Computed values

We ran ωB97X-D3(BJ) on the transition state of the gas-phase addition MoO2Br2 + SiH3N(CH3)2 → MoO(N(CH3)2)(SiH3O)Br2 (singlet path) and found that its breaking Si–N bond length is 2.00 Å, its Mayer bond order (MBO) of the Si–N bond being broken is 0.57, its interatomic distance R(Mo-N) of the incipient bond is 2.15 Å, its BO_Mayer(Mo–N) of the forming bond is 0.63, its interatomic distance R(Si-O) of the incipient bond is 1.83 Å and its BO_Mayer(Si–O) of the forming bond is 0.66.
When a surface Hf atom (bonded to 6 O; 0.8 Å below the adsorbate-free surface's top heavy atom) beside intact adsorbed BF3 on bare monoclinic HfO2(001) (coverage 0.95 per nm²) is calculated with PBEsol ΔSCF on r²SCAN+rVV10 geometries (remark: its lab check passed, but had no case like this; the surface is metastable, as it has a lower form; partly dissociated, with a bond stretched by over 18%; its calibration, in a metal, may not carry over; at best metastable, as a reacted form is lower; a bond of the surface opens; less sure for a transition metal in a compound), the Hf 4f7/2 core ionization energy (relative to the vacuum level of the surface with no adsorbate, calibrated using one experimental peak) is 21.84 eV.
When the point defect Os_Ti in rutile titanium(IV) oxide (charge +1, spin 3/2, about D2h symmetry, nucleus: Os with 6 O at 1.94 to 1.96 Å, part of the defect and with the most spin) is calculated with HSE06 (remark: transition-metal guests' couplings missed their lab check; much of the isotropic part may be the PAW potential's error; the PAW potential made test molecules' isotropic parts too large; the orbital term is left out, and may be large; the isotropic part lacks core polarization; in a test radical the isotropic part was over 25% off the all-electron value), the ¹⁸⁹Os HFC constant a_iso is -314 MHz.
When the point defect Rh_Si in dinickel silicide (Ni₂Si) [Pnma] is calculated with optB86b-vdW on r²SCAN geometries (remark: not checked against measurements), the heat of solution of rhodium (references: bulk Rh and bulk Si) is 2.17 eV.
When an O atom (bonded to 1 In, 1 Ga and 1 Zn; 2.67 Å from the defect) at an O vacancy holding two H (charge +2; as one H on metal and a hydroxyl; the missing O was bonded to 2 Ga and 1 Zn; nearest metals Ga at 1.7 Å, Zn at 2.1 Å, Ga at 2.9 Å, Ga at 3.1 Å and Zn at 3.3 Å) in amorphous InGaZnO_x (In/Ga/Zn molar ratio 1/2/1) is calculated with HSE06 on r²SCAN geometries (remark: such values missed their lab check; a learned potential made the glass; includes a lasting rearrangement of the glass), the ¹⁷O quadrupolar coupling constant C_Q is 5.88 MHz.
When polar orthorhombic (Pca21) ZrO₂ with Mg on 6.25% of the cation sites and compensating vacancies on 3.12% of the O sites ((111) film with εxx = εyy = 0% in the film plane, one Zr₃₀Mg₂O₆₂ SQS supercell, homogeneous reversal via space group Pbcm, O atoms traversing the cation planes) is calculated with r²SCAN+rVV10 (remark: this method missed its lab check; real films switch at far lower fields), the Ec (intrinsic, max. path slope, forward) is 17.5 MV/cm and the intrinsic coercive field from max. dE/dP along the path, backward switching is 15.0 MV/cm.
When one Kr atom in TiSi₂O₆ glass (lowest-energy interstitial site of one cell, centre 3.21 Å from the nearest pristine host atom, shortest contact with the host Kr···O 3.25 Å, static configuration) is calculated with r²SCAN+rVV10 (remark: a learned potential made the glass), the highest harmonic vibrational wavenumber of the guest in the rigid glass is 70 1/cm, the ω_harm of the guest (2nd highest mode, fixed host) is 50 1/cm and the harmonic vibrational frequency of the guest's 3rd highest mode with the glass atoms frozen is 40 1/cm.
When Al₃Ni₂ [P3̄m1] (Ni2Al3-type (D5₁₃), [101̄0] uniaxial-stress tension) is calculated with RPBE, the true tensile stress at 15% strain is 16.2 GPa, the true tensile stress at 17.5% strain is 16.6 GPa, the true tensile stress at 20% strain is 16.4 GPa and the true tensile stress at 22.5% strain is 15.7 GPa.
We ran HSE06 on r²SCAN geometries on a recoiling P atom in gallium monophosphide (GaP) [F4̄3m] (PKA bonded to 4 Ga, 144-atom supercell, T = 0 K, recoil about 3° off [111] and 68° from the direction to a bonded neighbor, impact parameter 2.0 Å with the Ga atom 4.0 Å ahead, single trajectory at a PKA energy of 11.9 eV) (remark: not checked against measurements) and found that its highest potential energy of any trajectory frame, referenced to the ideal crystal is 10.58 eV.
When the reaction MoH2(EtCp)2* → MoH2(cyclo[C(CH2CH2)CHCHCHCH])(EtCp)* + H* on Mo(110) precovered with 9.1 O per nm² (1.75 nm² cell) is calculated with optB88-vdW//rev-vdW-DF2 (remark: the same calculation in rev-vdW-DF2 missed its lab check on clean surfaces' barriers), the transition-state energy referenced to the vapor-phase reactant is -2.29 eV and the change in apparent activation energy relative to the clean surface, both measured from the gas phase is 1.51 eV.
We ran rev-vdW-DF2//r²SCAN+rVV10 on the reaction In(CH3)3(g) + H* → In(CH3)2* + CH4(g) (exchange with a surface group; the molecule's C atom bonds to the surface group's H atom, and the rest of the molecule stays on the surface) at a surface P atom on H-covered InP(001), 2×2 reconstructed (one hydrogen atom per dimer, 1.39 nm² surface cell) (remark: not checked against measurements) and found that its reaction energy from separated reactants to separated products, best site found is -1.63 eV, its product-complex energy relative to the separated reactants (products adsorbed, not yet desorbed) is -1.76 eV and its E_des (product) is 0.19 eV.
We ran ωB97M-V//r²SCAN+rVV10 on the reaction N2H4 → NHNH2* + H* (dissociative adsorption) on bare GaAs(110) surface (1.35 nm² surface cell) (remark: r2SCAN+rVV10 missed its lab check on barriers) and found that its Ea from the adsorbed state is 2.07 eV, its energy of the transition state above the separated reactants is 0.66 eV and its backward reaction barrier is 1.17 eV.
We ran r2SCAN on an O atom (bonded to 3 In and 1 Zn at 2.03 to 2.41 Å) in amorphous InGaZnO_x (In/Ga/Zn molar ratio 2/1/2) (undefected host, quenched structure no. 6) (remark: such values missed their lab check; a learned potential made the glass) and found that its ¹⁷O quadrupolar coupling constant C_Q is 2.18 MHz and its quadrupolar asymmetry is 0.41.
We ran HISS on an As dangling bond (backed by two Ga) with added SH near the interface of Al2O3 on As-terminated GaAs(001) (interface 1 (Al₂O₃ on the upper As-terminated GaAs(001) face), 0.7 Å into the GaAs) (remark: one site in one model; a metastable level in HSE06; a lower structure may be missing; the passivant also bonds to other atoms; the same calculation in HSE06 missed its lab check) and found that its thermodynamic charge transition level ε(+2/+1) referenced to the GaAs valence band maximum is 0.09 eV.
When the band of the bend of OH bonded to Al (mixed with the Al-O stretch of OH bonded to Al; one mode per cell) at the reacting site after the step O-H* + SiMe3(NMe2) → O-SiMe3* + HNMe2 on (101̄0) surface of AlN with one OH group bonded to each outermost aluminum and one hydrogen atom to each outermost nitrogen (cell area 0.9 nm²) is calculated with PBEsol (remark: not checked against measurements; the product may have lower forms), the absolute IR intensity A per cell (E-field perpendicular to the surface) is 13 km/mol.
When the C_O-Hf_Al associate in alpha-aluminum(III) oxide [R3̄c] (most stable geometry for each charge state) is calculated with HSE06 (remark: not checked against measurements), the ΔV_rel (q = +1, EF = EV) is 15.0 Å^3, the ΔV_rel (q = +1, EF = EC) is 23.2 Å^3, the slope of defect formation energy vs. (001) biaxial tensile strain, charge state +1, Fermi level at VBM is -370 meV/%, the strain sensitivity of the defect formation energy under [100] uniaxial tensile stress, signed minimum over orientations (q = +1, Fermi level at VBM) is -145 meV/% and the max. dE_f/dε over orientations (uniaxial stress ∥ [100], tensile ε > 0, q = +1, EF = E_VBM) is -116 meV/%.